Computed values

Formula & System & Functional & Remark & Impurity segregation energy with respect to the substitutional position in bulk Ir (negative = attractive) [eV] \\
\hline
fcc Ir Σ9 (114)[1-10] symmetrical tilt grain boundary with W impurity & substituting for Ir 0.8 Å from the boundary plane, one solute atom per 1.25 nm² & DFT (r2SCAN) & this method missed its lab check & -0.15 \\